Simulation summary

| compound | space group | method | polycrystalline longitudinal sound velocity [km s⁻¹] | aggregate shear-wave velocity V_S [km s⁻¹] | Debye temperature Θ_D from the average sound velocity [K] |
|---|---|---|---|---|---|
| VPd5 | Cmmm, No. 65 | PBEsol | 5.286 | 2.662 | 366.9 |